First-principles data

MnCoNi2 (No. 47), ε_[001] = -4.5%, uniaxial; PBE; lattice constant a: 2.501 Å; unit-cell parameter b: 3.644 Å; c-axis lattice parameter: 4.811 Å; mass density: 8.759 g/cc; average nearest-neighbour interatomic distance: 2.385 Å; smallest first-neighbour distance of cobalt: 2.406 Å
ferrous chloride (No. 12); rev-vdW-DF2 (remark: not the ground state); lattice constant a: 6.214 Å; unit-cell parameter b: 3.444 Å; c-axis lattice parameter: 6.132 Å; mass density: 3.410 g/cc; average nearest-neighbour interatomic distance: 2.449 Å; interaxial angle β in the conventional cell: 109.8 degrees [lab value: FeCl2 (lawrencite, R-3m): density = 3.16 g/cm³ (specific gravity)]
Sn2Pt2S4Te3Se, two-dimensional (2D) nanosheet; PBEsol; lattice constant a: 7.462 Å; unit-cell parameter b: 12.92 Å; average nearest-neighbour interatomic distance: 2.516 Å; out-of-plane distance between the outermost atoms: 3.615 Å
lithium nitride (No. 191), ε_[0001] = -0.5%, uniaxial; PBEsol; lattice constant a: 3.610 Å; c-axis lattice parameter: 3.830 Å; mass density: 1.338 g/cc; average nearest-neighbour interatomic distance: 2.000 Å; smallest first-neighbour distance of nitrogen: 1.915 Å; d_max from N to its first coordination shell: 2.084 Å [lab value: unstrained Li3N (C32 type (approximately), P6/mmm): a = 3.66, c = 3.88 Å; unstrained Li3N (P6/mmm): density = 1.28 g/cm³]
In4GaAlN6 (No. 8); PBEsol; lattice constant a: 12.48 Å; unit-cell parameter b: 3.395 Å; c-axis lattice parameter: 8.136 Å; mass density: 6.383 g/cc; average nearest-neighbour interatomic distance: 2.031 Å; interaxial angle β in the conventional cell: 104.9 degrees
Sr2RuNbO6 (No. 123), +2% equibiaxial strain in (001); PBE; lattice constant a: 4.113 Å; c-axis lattice parameter: 7.905 Å; mass density: 5.775 g/cc; average nearest-neighbour interatomic distance: 2.153 Å; smallest first-neighbour distance of ruthenium: 2.014 Å; d_max from Ru to its first coordination shell: 2.057 Å
Mo3VS4Se4 (No. 156), +0.5% equibiaxial strain in (0001); PBE+D3(BJ); lattice constant a: 3.228 Å; c-axis lattice parameter: 24.59 Å; mass density: 5.861 g/cc; average nearest-neighbour interatomic distance: 2.433 Å; smallest first-neighbour distance of molybdenum: 2.406 Å; d_max from Mo to its first coordination shell: 2.527 Å
YSc2N3 (No. 10); r2SCAN; lattice constant a: 5.696 Å; unit-cell parameter b: 3.290 Å; c-axis lattice parameter: 8.054 Å; mass density: 4.859 g/cc; average nearest-neighbour interatomic distance: 2.298 Å; interaxial angle β in the conventional cell: 90.08 degrees
Ge2Ga2O5 (No. 164); rev-vdW-DF2; lattice constant a: 3.104 Å; c-axis lattice parameter: 12.83 Å; mass density: 5.660 g/cc; average nearest-neighbour interatomic distance: 2.133 Å
AlGa2N3 (Cc), -1.5% uniaxial strain along [100]; PBEsol; lattice constant a: 5.376 Å; unit-cell parameter b: 9.507 Å; c-axis lattice parameter: 5.441 Å; mass density: 5.254 g/cc; average nearest-neighbour interatomic distance: 1.903 Å; smallest first-neighbour distance of gallium: 1.936 Å
GaAlSb2 (No. 160); PBEsol; lattice constant a: 4.344 Å; c-axis lattice parameter: 21.27 Å; mass density: 4.876 g/cc; average nearest-neighbour interatomic distance: 2.655 Å; smallest first-neighbour distance of aluminum: 2.662 Å; d_max from Al to its first coordination shell: 2.672 Å
KMnCrF6 (Imma); PBE+U; lattice constant a: 7.437 Å; unit-cell parameter b: 7.519 Å; c-axis lattice parameter: 10.72 Å
In2AlTe2S2 (No. 156), under 1.5 GPa pressure; PBE+D3(BJ); lattice constant a: 4.177 Å; c-axis lattice parameter: 12.27 Å; mass density: 5.159 g/cc; average nearest-neighbour interatomic distance: 2.606 Å; smallest first-neighbour distance of tellurium: 2.713 Å; d_max from Te to its first coordination shell: 2.980 Å
ScGaAl2N4 (No. 156), -1% equibiaxial strain in (0001); PBEsol; lattice constant a: 3.184 Å; c-axis lattice parameter: 10.44 Å; mass density: 4.070 g/cc; average nearest-neighbour interatomic distance: 1.928 Å; smallest first-neighbour distance of scandium: 2.001 Å; d_max from Sc to its first coordination shell: 2.140 Å
Mo4SSe5Te2 (Pm), -2.25% uniaxial strain along [010]; PBE+D3(BJ); lattice constant a: 5.759 Å; unit-cell parameter b: 3.236 Å; c-axis lattice parameter: 12.92 Å; mass density: 7.351 g/cc; average nearest-neighbour interatomic distance: 2.519 Å; smallest first-neighbour distance of selenium: 2.517 Å
Rb3Ca2Cl7 (No. 139), -2% equibiaxial strain in (110); PBEsol; lattice constant a: 5.307 Å; c-axis lattice parameter: 26.25 Å; mass density: 2.628 g/cc; average nearest-neighbour interatomic distance: 2.804 Å; smallest first-neighbour distance of rubidium: 3.107 Å; d_max from Rb to its first coordination shell: 3.861 Å
Ta2W2Se5Te3 (P3m1), +1.5% biaxial strain in the (0001) plane; rev-vdW-DF2; lattice constant a: 3.513 Å; c-axis lattice parameter: 26.52 Å; mass density: 8.831 g/cc; average nearest-neighbour interatomic distance: 2.638 Å; smallest first-neighbour distance of selenium: 2.579 Å; d_max from Se to its first coordination shell: 2.621 Å
WMoO6, two-dimensional (2D) nanosheet; PBEsol; lattice constant a: 3.715 Å; unit-cell parameter b: 3.806 Å; average nearest-neighbour interatomic distance: 1.780 Å; out-of-plane distance between the outermost atoms: 6.321 Å
Mg3ZnO4 (No. 65), ε_[010] = -2.4%, uniaxial; PBE; lattice constant a: 6.085 Å; unit-cell parameter b: 8.334 Å; c-axis lattice parameter: 3.045 Å; mass density: 4.350 g/cc; average nearest-neighbour interatomic distance: 2.081 Å; smallest first-neighbour distance of zinc: 2.096 Å
InSe (R3m), +1.5% biaxial strain in the (0001) plane; PBE+D3(BJ); lattice constant a: 4.087 Å; c-axis lattice parameter: 24.51 Å; mass density: 5.446 g/cc; average nearest-neighbour interatomic distance: 2.669 Å; smallest first-neighbour distance of selenium: 2.669 Å; d_max from Se to its first coordination shell: 2.670 Å [lab value: unstrained InSe (rhombohedral, R3m): density = 5.59 g/cm³; unstrained InSe (γ-3R, R3m): a = 4, c = 24.946 Å (single crystal)]
V2TaMoO8 (No. 65), ε_[100] = -2.25%, uniaxial; PBE; lattice constant a: 6.458 Å; unit-cell parameter b: 6.684 Å; c-axis lattice parameter: 6.043 Å; mass density: 6.453 g/cc; average nearest-neighbour interatomic distance: 1.970 Å; smallest first-neighbour distance of molybdenum: 1.942 Å
Zn2InAl3O8 (No. 166); PBEsol; lattice constant a: 5.798 Å; c-axis lattice parameter: 14.82 Å; mass density: 5.246 g/cc; average nearest-neighbour interatomic distance: 1.948 Å
Pr2Pd2NiGe5 (No. 72); PBE; lattice constant a: 10.13 Å; unit-cell parameter b: 12.16 Å; c-axis lattice parameter: 6.180 Å
TaNbV2O10 (Pm), +2.4% biaxial strain in the (100) plane; r2SCAN; lattice constant a: 3.883 Å; unit-cell parameter b: 3.802 Å; c-axis lattice parameter: 12.64 Å; mass density: 4.766 g/cc; average nearest-neighbour interatomic distance: 1.788 Å; d_max from V to its first coordination shell: 2.157 Å